Q: What does PBE0-D3(BJ) give for the gas-phase reaction MnI2 → MnI + I?
A: The Mn-I distance to the leaving ligand in the reactant is 2.519 Å, the total Wiberg-Mayer bond order to the leaving ligand is 0.67, the relaxed force constant of the bond that breaks is 157 N/m, the Bader charge on the leaving ligand in the reactant is -0.57 e and the electronic dissociation energy to unrelaxed fragments is 344 kJ/mol.